DFT results

Formula, Space group, Theory, Remark, Highest zone-center phonon frequency [cm⁻¹]
rhombohedral AuAgPb6, R-3m, PET-OMat-S (machine-learned potential), without LO-TO splitting, 79